Calculated properties

At the hybrid DFT (HSE06) level, the (O_C + N_C) complex in 4H-SiC (both defect sites at hexagonal (h) C positions, net magnetization 1 μB in charge state +2 and 0 μB in charge state +1, with charge state +1 in a metastable structure) (remark: the pair isn't bound at some charges) shows a transition level above valence band (+2/+1) of 1.78 eV and a transition level below conduction band (+2/+1) of 1.36 eV. According to DD-RSH-CAM, a Fe_In center in InAlP₂ in P4̄m2 (remark: less sure for a partly filled d or f shell; this method missed its lab check) has a transition level above valence band (0/-1) of 0.85 eV and a transition level below conduction band (0/-1) of 1.53 eV. According to DD-r2SCAN, Te on O's site in alpha-Al2O3 in R-3c (net spin 1 μB at charge +5 and 0 μB at charge +4, in a metastable form at charge +4) (remark: it has rearranged away from the named sites; an unsure charge correction) has a transition level above valence band (+5/+4) of 2.93 eV and a transition level below conduction band (+5/+4) of 7.22 eV. At the DD-r2SCAN level, a Fe_Ge center in Ge (most stable geometry for each charge state) (remark: the spin is unsure) shows a transition level above valence band (-1/-2) of 0.61 eV, a pressure coefficient of the transition level's height above the valence band (-1/-2) of 9 meV/GPa and a pressure coefficient of the transition level's depth below the conduction band (-1/-2) of 40 meV/GPa. Experiment gives Ge (Fd-3m) a defect level above the valence band of 0.34 eV (for Fe, double acceptor, first ionization level). According to hybrid DFT (HSE06), La on Mo's site in 2H-MoTe2 in P63/mmc (remark: the carriers may be the host's own; less sure for a partly filled d or f shell; not checked against measurements) has a transition level above valence band (0/-1) of 0.42 eV, a transition level below conduction band (0/-1) of 0.79 eV, a transition level above valence band (-1/-2) of 0.73 eV and a transition level below conduction band (-1/-2) of 0.48 eV. At the hybrid DFT (HSE06) level, a Re_Cd center in CdTe (total magnetic moment 4 μB for q = +1 and 5 μB for q = 0, metastable configuration at q = +1) shows a transition level above valence band (+1/0) of 0.61 eV and a transition level below conduction band (+1/0) of 0.90 eV. At the HISS level, an Os_Zn center in ZnO (total magnetic moment 1 μB for q = +3 and 0 μB for q = +2) (remark: this method missed its lab check) shows a transition level above valence band (+3/+2) of 1.30 eV and a transition level below conduction band (+3/+2) of 2.16 eV. According to hybrid DFT (HSE06), a Ni_Y center in cubic Y₂O₃ (yttrium site having 6 oxygen neighbours, mean distance 2.28 Å, excess of spin-up over spin-down worth 0 μB at charge +1 and 1 μB at charge 0) has a transition level above valence band (+1/0) of 1.05 eV and a transition level below conduction band (+1/0) of 4.61 eV. According to hybrid DFT (HSE06), Er on Ti's site in rhombohedral BaTiO3 in R3m (remark: the host's gap is unsure; not checked against measurements; 4f levels left out) has a transition level above valence band (+1/-1) of 0.74 eV and a transition level below conduction band (+1/-1) of 3.42 eV. According to HSE06 + a hydrogenic model with r2SCAN's band mass, a Liᵢ center in gamma-InSe in R3m (remark: a lower state may be missing; this method missed its lab check) has a transition level above valence band (+1/0) of 1.13 eV and a transition level below conduction band (+1/0) of 0.02 eV. At the DD-r2SCAN level, Ge on Si's site next to interstitial Si in diamond cubic Si in Fd-3m (net spin 1 μB at charge +1 and 0 μB at charge 0, in a metastable form at charge +1) (remark: it has rearranged away from the named sites; one charge is never the lowest (negative U)) shows a transition level above valence band (+1/0) of 0.33 eV and a transition level below conduction band (+1/0) of 0.81 eV. According to DFT (r2SCAN), an extra W atom in amorphous Si4O5N2 (mean over cells' lowest sites) (remark: not checked against measurements; a learned potential made the glass; inside a band) has a transition level above valence band (+3/+2) of -0.01 eV. According to HISS, a vacancy of Zr in ZrSiO4 in I41/amd (net spin 1 μB at charge -1 and 0 μB at charge -2) (remark: one charge is never the lowest (negative U); this method missed its lab check) has a transition level above valence band (-1/-2) of 2.14 eV and a transition level below conduction band (-1/-2) of 5.27 eV. At the r2SCAN with HSE06 band edges level, an O_As center in InAl₃As₄ in P4̄3m (atomically ordered alloy) (remark: this method missed its lab check) shows a transition level above valence band (+1/-1) of 1.04 eV and a transition level below conduction band (+1/-1) of 1.11 eV. According to r2SCAN+rVV10 with HSE06 band edges, a Zn_Ge center in Ge₄Se₃S in P1̄ (ordered alloy, Wyckoff position 2i with 1 S and 2 Se neighbors at an average distance of 2.53 Å) (remark: a charge may not be stable) has a transition level above valence band (0/-2) of 1.17 eV and a transition level below conduction band (0/-2) of 0.28 eV. At the r2SCAN with HSE06 band edges + a hydrogenic model with r2SCAN's band mass level, a Ge_Ga center in luzonite Ga₃AlAs₄ (atomically ordered alloy) (remark: this method missed its lab check) shows a transition level above valence band (+1/0) of 1.66 eV and a transition level below conduction band (+1/0) of 0.01 eV. At the hybrid DFT (HSE06) level, interstitial Ti in cubic Sc2O3 in Ia-3 (remark: a lower state may be missing; less sure for a partly filled d or f shell; the host's gap may be too narrow; this method missed its lab check) shows a transition level above valence band (+4/+3) of 2.48 eV, a transition level below conduction band (+4/+3) of 3.24 eV, a transition level above valence band (+3/+2) of 3.13 eV, a transition level below conduction band (+3/+2) of 2.58 eV, a transition level above valence band (+2/+1) of 4.31 eV and a transition level below conduction band (+2/+1) of 1.40 eV. At the DD-RSH-CAM level, a Pdᵢ center in Si₂CN₄ in Aea2 (remark: a lower state may be missing; less sure for a partly filled d or f shell; this method missed its lab check) shows a transition level above valence band (+2/+1) of 1.31 eV, a transition level below conduction band (+2/+1) of 6.15 eV, a transition level above valence band (+1/0) of 3.76 eV and a transition level below conduction band (+1/0) of 3.70 eV. According to DD-r2SCAN, the (Y_Zr + Y_Zr) complex in HfZrO₄ in Pc (ordered alloy, ground-state structure in each charge state) (remark: the pair may not be bound; its two charges lie on unlike sites or axes; not checked against measurements) has a transition level above valence band (0/-2) of 1.29 eV, a pressure coefficient of the transition level's height above the valence band (0/-2) of -8 meV/GPa and a pressure coefficient of the transition level's depth below the conduction band (0/-2) of 22 meV/GPa. According to hybrid DFT (HSE06), a Si_Hf center in o-HfO₂ in Pca2₁ (total magnetic moment 1 μB for q = +1 and 0 μB for q = 0) has a transition level above valence band (+1/0) of 0.98 eV and a transition level below conduction band (+1/0) of 5.11 eV. At the DD-RSH-CAM level, a Pdᵢ center in alpha-quartz SiO₂ (remark: a lower state may be missing; less sure for a partly filled d or f shell; a charge may not be stable; the carriers may be the host's own; the host's gap may be too wide; this method missed its lab check) shows a transition level above valence band (+3/+2) of 0.01 eV and a transition level below conduction band (+3/+2) of 10.95 eV. According to DFT (r2SCAN), a Sb_Al center in rhombohedral LaAlO₃ in R3̄c (total magnetic moment 0 μB for q = +2 and 1 μB for q = +1) (remark: one charge is never the lowest (negative U); this method missed its lab check) has a transition level above valence band (+2/+1) of 4.16 eV and a transition level below conduction band (+2/+1) of 0.23 eV. At the DD-r2SCAN level, Al on Sn's site next to Al on Sn's site in rutile SnO2 in P42/mnm (in its lowest form at each charge) (remark: the pair may not be bound; not checked against measurements) shows a transition level above valence band (-1/-2) of 2.24 eV, a pressure coefficient of the transition level's height above the valence band (-1/-2) of 0 meV/GPa and a pressure coefficient of the transition level's depth below the conduction band (-1/-2) of 54 meV/GPa. According to hybrid DFT (HSE06), Ga-substitutional Pb in freestanding ML GaSe (remark: such values missed their lab check) has a transition level above valence band (+1/0) of 1.44 eV, a transition level below conduction band (+1/0) of 1.40 eV, a transition level relative to the vacuum level (+1/0) of -4.87 eV, a transition level above valence band (0/-1) of 2.02 eV, a transition level below conduction band (0/-1) of 0.83 eV and a transition level relative to the vacuum level (0/-1) of -4.29 eV. According to DFT (r2SCAN), an extra Y atom in amorphous AlN (mean over cells' lowest sites) (remark: not checked against measurements; a learned potential made the glass; a charge between them is left out, as it didn't stay on the guest) has a transition level above valence band (+3/+1) of 1.05 eV. According to DD-RSH-CAM + a hydrogenic model with r2SCAN's band mass, an Agᵢ center in ordered inverse spinel Zn₂SnO₄ in P4₁22 (remark: a lower state may be missing; less sure for a partly filled d or f shell; the host's gap may be too wide; this method missed its lab check) has a transition level above valence band (+1/0) of 4.75 eV and a transition level below conduction band (+1/0) of 0.03 eV. At the DFT (r2SCAN) level, the (Fᵢ + Al_Ga) complex in InGaZnO₄ in P2/m (ordered cation arrangement, net magnetization 2 μB (q = +1), 1 μB (q = 0)) (remark: the same atoms are lower as another defect; one charge would lose its carrier to a band; this method missed its lab check) shows a transition level above valence band (+1/0) of -0.22 eV and a transition level below conduction band (+1/0) of 2.01 eV. According to HISS, a N_O center in monoclinic ZrO₂ in P2₁/c (3-fold Zr-coordinated O site, mean distance 2.09 Å, total magnetic moment 0 μB for q = +3 and 1 μB for q = +2, metastable configuration for q = +3) (remark: one charge is never the lowest (negative U); a lower electronic state was found; the host itself traps this carrier about as well; this method missed its lab check) has a transition level above valence band (+3/+2) of 1.00 eV and a transition level below conduction band (+3/+2) of 5.14 eV. According to DFT (r2SCAN), a single interstitial Au atom in a-InGaZnO₄ (averaged over cells with only the lowest-energy site of each counted) (remark: not checked against measurements; a learned potential made the glass) has a transition level above valence band (+3/+1) of 0.22 eV. At the DD-RSH-CAM level, a Feᵢ center in bixbyite Dy₂O₃ (remark: a lower state may be missing; less sure for a partly filled d or f shell; a charge may not be stable; the carriers may be the host's own; the host's gap may be too wide; this method missed its lab check) shows a transition level above valence band (+4/+3) of 0.22 eV and a transition level below conduction band (+4/+3) of 6.51 eV. At the HSE06 on r2SCAN geometries level, one excess Mo atom in hydrogenated a-SiN at 20 at.% H (averaged over cells with only the lowest-energy site of each counted) (remark: not checked against measurements; the glass is a bond-switching model; the guest binds to a flaw of the glass in some cells) shows a transition level above valence band (+3/+1) of 1.20 eV. According to PBEsol on r2SCAN geometries, an extra Rh in BPSG doped at 3 B and 2 P per 14 Si (averaged over cells with only the lowest-energy site of each counted) (remark: not checked against measurements; the glass is a bond-switching model) has a transition level above valence band (+2/+1) of 0.45 eV, a transition level above valence band (+1/0) of 2.28 eV and a transition level above valence band (0/-1) of 2.87 eV.